First-principles data

- uncovered (100) face of copper, surface Cu atom (bonded to H and 8 Cu, and to Cl of the adsorbate; 0.1 Å above the adsorbate-free surface's top heavy atom) beside reacted HCl (split into Cl (on Cu) and H (on Cu)), coverage 0.99 per nm²: PBEsol ΔSCF on r2SCAN+rVV10 geometries (remark: other products may be lower) core-level Cu 2p3/2 binding energy (from the Fermi level, calibrated to one measured line) 932.69 eV, core-level Cu 2p3/2 binding-energy shift (relative to the substrate's own line) -0.12 eV